| compound | system | functional | remark | net Si GPC at 100 °C [atoms/nm²] | net W GPC at 100 °C [atoms/nm²] |
|---|---|---|---|---|---|
| thermally activated (plasma-free) ALD of WSi₂ on tetragonal WSi₂(112) with Si termination, exposures in the order WBr₅, SiH₄, H₂ | doses: 10 Pa for 2 s then 100 Pa for 10 s then 100 Pa for 10 s, with 5 s purges | a mean-field microkinetic model on optB88-vdW//rev-vdW-DF2 (worse than guessing on published processes) | this model missed its lab check; growth from the precursor alone may be false; some by-products' volatility is assumed; saturation is unsure, as dense layers rebuild the surface; no growth of WSi2; that may be false, as this functional puts deposition too far uphill | 0.00 | 0.00 |